HSE06+D3 run on NdFeTe3 [P4/nmm] (remark: 4f moments left out) finished: total magnetic moment per atom = 0.02 μB/atom
r2SCAN run on Pd2Co3V [Pmmm, #47], (0 1 3) face finished: surface energy per unit area = 1.89 J/m^2
r2SCAN run on TaSiN3 [Pca21, #29] finished: computed direct gap Eg^dir = 1.81 eV
r²SCAN+rVV10 run on Au2SnO4 [Amm2] finished: volume = 14.2 Å3/atom